DFT-HSE06 gives a (001)-oriented surface of SrMg₄Ag₂ [P4₂/mnm] (9.1 Å film) (remark: doubtful: it includes the strain energy of another functional's geometry) a surface energy γ of 0.76 J/m². DFT-PBEsol predicts that a (010)-oriented surface of CaH₂PbO₂Br₂ [Cm] (7.8 Å film) has a surface energy γ of 0.36 J/m².